Calculated properties

Q: What does r²SCAN give for LuZr₄TiGe₄ (space group P4/m)?
A: The D_calc is 7.530 g/cm³, the avg. NN distance rNN is 2.725 Å, the length of lattice vector a is 7.147 Å, the length of lattice vector c is 3.791 Å and the mean distance between the lutetium site and the 4 closest atoms is 2.834 Å.

Q: What does GGA-PBEsol give for CsTaH₆ (space group R3̄)?
A: The D_calc is 2.466 g/cm³, the avg. NN distance rNN is 1.990 Å and the average distance from the H site to its first coordination shell is 1.860 Å.

Q: What does r²SCAN give for Pt₂GeSn (space group Amm2)?
A: The D_calc is 12.84 g/cm³ and the avg. NN distance rNN is 2.657 Å.

Task: estimate the r²SCAN result for cubic CsPbCl3 (space group Pm-3m) (-1% biaxial strain in the (001) plane).
Answer: D_calc 4.144 g/cm³, avg. NN distance rNN 3.045 Å, shortest Cl–neighbor distance in the first coordination shell 2.805 Å, longest center-to-vertex distance in the Cl coordination polyhedron 2.842 Å and strain perpendicular to the (001) plane 0.298 %
In experiments on unstrained CsPbCl3 (cubic perovskite, Pm-3m), the density is 4.168 g/cm³ (323 K, X-ray).

Q: What does r²SCAN give for LaCuIn (space group P63/mmc) (remark: doubtful: the cell's symmetry or starting geometry may have kept it from a lower structure)?
A: The D_calc is 7.091 g/cm³, the avg. NN distance rNN is 2.925 Å, the length of lattice vector a is 4.709 Å, the length of lattice vector c is 7.737 Å and the mean distance between the copper site and the 10 closest atoms is 3.205 Å.

Task: estimate the r²SCAN+rVV10 result for Nb₂WReS₈ (space group Pmm2).
Answer: D_calc 6.057 g/cm³, avg. NN distance rNN 2.426 Å, length of lattice vector a 3.279 Å, length of lattice vector b 12.09 Å, length of lattice vector c 5.618 Å and mean distance between the sulfur site and the 3 closest atoms 2.434 Å

Task: estimate the GGA-PBEsol result for gold (space group I4/mmm).
Answer: D_calc 18.78 g/cm³, avg. NN distance rNN 2.848 Å and mean distance between the gold site and the 14 closest atoms 3.032 Å
In the lab, Au (fc cubic, Fm-3m) shows a density of 19.3 g/cm³ (293 K).

Q: What does GGA-PBEsol give for CrIr₄ (space group I4/m)?
A: The D_calc is 20.14 g/cm³, the avg. NN distance rNN is 2.638 Å, the length of lattice vector a is 5.989 Å, the length of lattice vector c is 3.774 Å and the mean distance between the iridium site and the 12 closest atoms is 2.679 Å.

Q: What does r²SCAN+D3(BJ) give for As4SO7 (space group P-1)?
A: The D_calc is 3.760 g/cm³, the avg. NN distance rNN is 1.755 Å, the length of lattice vector a is 6.820 Å, the length of lattice vector b is 7.285 Å, the length of lattice vector c is 8.309 Å and the average distance from the S site to its first coordination shell is 2.018 Å.

Q: What does r²SCAN give for TiZrN₂ (space group P6̄m2)?
A: The D_calc is 6.432 g/cm³, the avg. NN distance rNN is 2.192 Å, the length of lattice vector a is 3.066 Å, the length of lattice vector c is 5.300 Å and the mean distance between the titanium site and the 6 closest atoms is 2.172 Å.

Task: estimate the r²SCAN result for K₃TeO₃F₃ (space group R3).
Answer: D_calc 3.405 g/cm³, length of lattice vector a 6.275 Å and average distance from the K site to its first coordination shell 2.931 Å

Task: estimate the r²SCAN result for VIr₄Co₃ (space group I4/mmm) (remark: doubtful).
Answer: D_calc 16.10 g/cm³, avg. NN distance rNN 2.579 Å, length of lattice vector a 3.804 Å, length of lattice vector c 14.20 Å and mean distance between the cobalt site and the 12 closest atoms 2.632 Å

Task: estimate the r²SCAN result for Ti₂Ni₄CdGa (space group P4/mmm).
Answer: D_calc 8.037 g/cm³, avg. NN distance rNN 2.550 Å, length of lattice vector a 4.196 Å, length of lattice vector c 6.016 Å and mean distance between the cadmium site and the 14 closest atoms 2.791 Å

Q: What does r²SCAN give for Mn₆S₄SeTe (space group Cm) (remark: not the ground state)?
A: The D_calc is 3.753 g/cm³, the avg. NN distance rNN is 2.474 Å, the length of lattice vector a is 21.33 Å, the length of lattice vector b is 4.110 Å, the length of lattice vector c is 7.105 Å and the conventional unit-cell parameter β is 109.3 deg.

Task: estimate the r²SCAN result for MoNi3 (space group Pmmm).
Answer: D_calc 9.679 g/cm³, avg. NN distance rNN 2.464 Å, length of lattice vector a 2.578 Å, length of lattice vector b 3.610 Å, length of lattice vector c 5.014 Å and shortest interatomic distance involving Mo 2.507 Å

Q: What does GGA-PBEsol give for LaZn₂Si₂N (space group P4/mmm)?
A: The D_calc is 5.851 g/cm³, the avg. NN distance rNN is 2.284 Å, the length of lattice vector a is 4.357 Å, the length of lattice vector c is 5.081 Å and the mean distance between the zinc site and the 2 closest atoms is 2.178 Å.

Task: estimate the HSE06 result for BeCu₂SiS₄ (space group I4̄).
Answer: D_calc 3.616 g/cm³ and avg. NN distance rNN 2.167 Å

Task: estimate the GGA-PBEsol result for Na₂PuCl₆ (space group C2/m).
Answer: D_calc 3.244 g/cm³, avg. NN distance rNN 2.608 Å, length of lattice vector a 12.13 Å, length of lattice vector b 7.285 Å, length of lattice vector c 6.735 Å and conventional unit-cell parameter β 120.1 deg

Q: What does r²SCAN give for La₂RuGa₁₀ (space group I4/mmm)?
A: The D_calc is 7.063 g/cm³, the avg. NN distance rNN is 2.621 Å, the length of lattice vector a is 4.328 Å, the length of lattice vector c is 27.02 Å and the mean distance between the ruthenium site and the 8 closest atoms is 2.538 Å.

Q: What does r²SCAN give for lead scandium tantalum oxide (space group P4/mmm)?
A: The D_calc is 9.065 g/cm³, the avg. NN distance rNN is 2.145 Å, the length of lattice vector a is 4.056 Å, the length of lattice vector c is 8.197 Å and the mean distance between the lead site and the 12 closest atoms is 2.888 Å.

Task: estimate the r²SCAN result for MgHg2WN4 (space group I-42m).
Answer: D_calc 9.209 g/cm³, avg. NN distance rNN 2.015 Å, length of lattice vector a 4.860 Å, length of lattice vector c 10.16 Å and mean distance between the mercury site and the 4 closest atoms 2.305 Å

Task: estimate the GGA-PBEsol result for YMn₂C₂ (space group I4/mmm) (antiferromagnetic order between adjacent (100) planes).
Answer: D_calc 6.498 g/cm³ and avg. NN distance rNN 2.119 Å

Q: What does GGA-PBEsol give for LaPt₂Si₂ (space group I4/mmm)?
A: The D_calc is 10.86 g/cm³, the avg. NN distance rNN is 2.609 Å, the length of lattice vector a is 4.240 Å, the length of lattice vector c is 9.952 Å and the mean distance between the lanthanum site and the 16 closest atoms is 3.252 Å.

Task: estimate the r²SCAN result for SnPbGe₃Si (space group Cm) (Cm ordering, 57% unlike pairs).
Answer: D_calc 5.869 g/cm³, avg. NN distance rNN 2.527 Å, length of lattice vector a 7.353 Å, length of lattice vector b 12.73 Å, length of lattice vector c 7.361 Å and conventional unit-cell parameter β 110.1 deg

Q: What does r²SCAN give for Ca₃MnBi₂O₉ (space group P3̄m1)?
A: The D_calc is 5.924 g/cm³, the avg. NN distance rNN is 2.121 Å, the length of lattice vector a is 5.688 Å, the length of lattice vector c is 7.375 Å and the mean distance between the calcium site and the 12 closest atoms is 2.906 Å.

Task: estimate the r²SCAN result for Nb₆MoRu (space group Cmmm).
Answer: D_calc 9.184 g/cm³ and avg. NN distance rNN 2.791 Å

Q: What does r²SCAN give for Pd₇Ag₄ (space group C2/m)?
A: The D_calc is 11.29 g/cm³, the avg. NN distance rNN is 2.781 Å, the length of lattice vector a is 18.46 Å, the length of lattice vector b is 2.798 Å, the length of lattice vector c is 6.902 Å and the conventional unit-cell parameter β is 103.9 deg.

Q: What does r²SCAN give for PbS2 (space group Pnma)?
A: The D_calc is 5.505 g/cm³, the avg. NN distance rNN is 2.360 Å, the length of lattice vector a is 12.24 Å, the length of lattice vector b is 5.163 Å, the length of lattice vector c is 5.180 Å and the average distance from the S site to its first coordination shell is 2.737 Å.

Task: estimate the r²SCAN result for Pb2HgSnS4 (space group Pmm2).
Answer: D_calc 7.248 g/cm³, avg. NN distance rNN 2.846 Å, length of lattice vector a 4.092 Å, length of lattice vector b 5.877 Å, length of lattice vector c 8.211 Å and mean distance between the mercury site and the 6 closest atoms 2.853 Å

Task: estimate the r²SCAN result for GeSc₂HfO₆ (space group P6̄m2).
Answer: D_calc 5.771 g/cm³, avg. NN distance rNN 2.064 Å, length of lattice vector a 3.448 Å, length of lattice vector c 12.21 Å and mean distance between the germanium site and the 3 closest atoms 1.991 Å

Q: What does r²SCAN give for Pb3MgSnSe5 (space group R-3m) (R-3m order with 33% unlike pairs)?
A: The D_calc is 7.056 g/cm³, the avg. NN distance rNN is 2.981 Å, the length of lattice vector a is 4.243 Å and the length of lattice vector c is 105.0 Å.

Q: What does GGA-PBEsol give for V2CoAuNi8 (space group P-4m2)?
A: The D_calc is 10.04 g/cm³, the avg. NN distance rNN is 2.381 Å, the length of lattice vector a is 4.586 Å, the length of lattice vector c is 6.503 Å and the mean distance between the cobalt site and the 16 closest atoms is 2.690 Å.